At the SOGGA level, the (001) facet of Ni₃Rh₂ (Immm) (19.2-Å-thick slab) shows a magnetic moment per atom of 0.70 μB/atom.
According to HSE06, a neutral Sb vacancy in Hf5Co2Sb (Fmmm) (32-atom cell, from the pure elements) (remark: doubtful: it includes the strain energy of another functional's geometry) has a defect formation energy of 3.97 eV.
At the r²SCAN+D3(BJ) level, substitutional phosphorus on the sulfur site in S₂Se₄Sn₃ (P3̄m1) (dopant: P, 25%) shows a cell length a of 3.816 angstrom, a unit cell dimension c of 17.70 angstrom, a mean dopant-site bond length (CN = 3) of 2.496 angstrom and a volume change per atom of -1.294 %.
At the r2SCAN level, a neutral Mo vacancy in Ti3Mo2Co (P4/mmm) (24-atom cell, from the pure elements) shows a defect formation energy of 1.84 eV.